Simulation summary

the gas-phase ion-pair formation e⁻ + BH2(NEtMe) → BH2⁻ + NEtMe⁺ (rearranged) + e⁻ / B2GP-PLYP-D3(BJ)//ωB97X-D3(BJ) (remark: not checked against measurements; a ground state's spin is unsure) / thermodynamic energy threshold E_thr at 0 K: 10.58 eV
H_O in a-GaZnO (Ga:Zn = 2:1), mean over 12 sites with 2×Ga + 1×Zn around each / HSE06 (remark: a learned potential made the glass; not checked against measurements; the RPA puts such levels lower in energy; some of its traps are shallow in r2SCAN, and may ionise in a larger cell) / transition level (+/-) below E_c: -0.27 eV / energy of the conduction band minimum relative to the (+1/-1) transition level, after any downhill hop at each charge: -0.31 eV